Computed values

Crystal, Space group, Case, Functional, Result
cubic KSnTa2O6, "Fm-3m, cubic", -, DFT-PBEsol, calculated band gap 0.00 eV
CaYCo, Cmcm, no spin, DFT-PBEsol, density of states within about 0.4 eV of the Fermi level 1.247 states/eV per atom; energy relative to the ferromagnetic start -0.78 meV per Co atom